Simulation summary

InGaZnO4 (amorphous), O atom (bonded to 3 In; 2.94 Å from the defect) at an O vacancy (charge +2; the missing O was bonded to 2 In, 1 Ga and 1 Zn; nearest metals In at 2.3 Å, In at 2.3 Å, Zn at 2.5 Å, Ga at 2.9 Å and Ga at 3.2 Å) / LAK on r2SCAN geometries (remark: such values missed their lab check; a learned potential made the glass) / quadrupole coupling C_Q of ¹⁷O: 4.76 MHz